DFT results

formula, case, theory, remark, "energy of reactive adsorption from the gas phase, negative for exothermic adsorption [eV]"
SiMe3Cl adsorbed on bare amorphous InGaZnO4, "coverage 0.86 per nm², reacted: split into SiC3H9 (on O) and Cl (on Zn), 1 Si-Cl bond opened", rev-vdW-DF2//r²SCAN+rVV10, "not checked against measurements; one small patch, and a learned potential made the glass; other products may be lower", -2.40
SiH2 adsorbed on amorphous HfO2 with 6.7 OH per nm², "coverage 0.84 per nm², reacted: SiOH3 (with OH from the surface, on O)", ωB97M-V//r²SCAN+rVV10, "not checked against measurements; one small patch, and a learned potential made the glass; other products may be lower", -0.61
SiF2 on amorphous SiO2 with 4.1 OH/nm², "coverage 0.69 per nm², reacted: its Si on 1 O and 1 Si, inserted into a surface bond, and in the surface 1 Si-O bond opened", RPBE-D3//r²SCAN+rVV10, "the same calculation in r2SCAN+rVV10 missed its lab check; one small patch, and a learned potential made the glass; the surface is metastable, as it has a lower form; other products may be lower", -1.40
"HfBr4 adsorbed on Si(100)-(2×1), with one Cl on each dimer atom", "coverage 0.85 per nm², reacted: split into HfClBr3 (with Cl from the surface, unbound) and Br (on Si), 1 Br-Hf bond opened", HSE06-D3//r²SCAN+rVV10, not checked against measurements; other products may be lower, -0.61
adsorbed BCl3 on the clean p(2×2)-reconstructed Si0.5Ge0.5(100) surface with buckled dimers, "coverage 0.82 per nm², reacted: split into BCl2 (on Ge) and Cl (on Si), 1 B-Cl bond opened", r²SCAN+rVV10, this method missed its lab check; one random arrangement of the alloy; other products may be lower, -1.96
adsorbed TiCl4 on bare amorphous Al2O3, "coverage 0.90 per nm², reacted: split into TiCl3 (on Al and O) and Cl (on Al), 1 Ti-Cl bond opened", rev-vdW-DF2//r²SCAN+rVV10, "not checked against measurements; one small patch, and a learned potential made the glass; other products may be lower", -2.70
W(CO)6 adsorbed on amorphous Si3N4 with 4.3 NH2 and 4.3 NH per nm², "coverage 0.86 per nm², reacted: 1 of its C on 1 N, 1 of its O on 1 Si, inserted into a surface bond, and in the surface 1 Si-N bond opened", r²SCAN+rVV10, "not checked against measurements; one small patch, and a learned potential made the glass; the surface is metastable, as it has a lower form; other products may be lower", -1.20
HBr adsorbed on bare monoclinic ZrO2(-111), "coverage 0.75 per nm², reacted: split into Br (on Zr) and H (on O), 1 Br-H bond opened", r²SCAN+rVV10, not checked against measurements; other products may be lower, -2.24
RuO4 adsorbed on bare Ir(111), "coverage 0.98 per nm², reacted: split into RuO3 (on Ir) and O (on Ir), 1 Ru-O bond opened", rev-vdW-DF2, the same calculation in r2SCAN+rVV10 missed its lab check; other products may be lower, -3.13
B2H6 on clean β-Ga2O3(010), "coverage 0.73 per nm², reacted: split into B2H5 (on O) and H (on Ga), 1 B-H bond opened", HSE06-D3//r²SCAN+rVV10, "not checked against measurements; the surface is metastable, as it has a lower form; other products may be lower", -2.68
CF3COOH on clean Ta-terminated θ-TaN(0001), "coverage 1.12 per nm², reacted: split into C2HOF3 (on Ta) and O (on Ta), 1 C-O bond opened", rev-vdW-DF2, "the same calculation in r2SCAN+rVV10 missed its lab check; the surface is metastable, as it has a lower form; other products may be lower", -4.96
"RuCpEt(CO)2 adsorbed on Ru(0001), with a quarter layer of O in hcp hollows (2×2)", "coverage 0.99 per nm², reacted: split into RuC7H5O2 (on Ru) and C2H5 (on Ru), 1 Ru-C bond opened", r²SCAN+rVV10, not checked against measurements; other products may be lower, -3.54
"In(NMe2)3 adsorbed on hydroxylated bixbyite In2O3(111), with 3.4 bridging OH per nm²", "coverage 0.56 per nm², reacted: InC6H19N3 (with H from the surface, on In and O)", RPBE-D3//r²SCAN+rVV10, "not checked against measurements; counts from the monomer, though the vapour can be largely dimers; other products may be lower", -2.63
"GeH4 adsorbed on Mo(110), with half a layer of O in threefold hollows (2×1)", "coverage 0.89 per nm², reacted: split into GeH3 (on Mo) and H (on Mo), 1 Ge-H bond opened", RPBE, not checked against measurements; other products may be lower, -0.55
"EtSH adsorbed on hydroxylated hexagonal La2O3(0001), with 10.0 OH per nm²", "coverage 0.83 per nm², reacted: split into C2H5S (on La) and H (on O), 1 S-H bond opened", r²SCAN+rVV10, "not checked against measurements; one of several forms of this termination; the surface is metastable, as it has a lower form; other products may be lower", -1.17
HF on GaN(0001) with the top Ga atoms 75% NH2- and 25% NH3-covered, "coverage 0.95 per nm², reacted: split into F (on Ga) and H (on N), 1 F-H bond opened", rev-vdW-DF2//r²SCAN+rVV10, not checked against measurements; the slab has an unscreened polarization field; other products may be lower, -1.36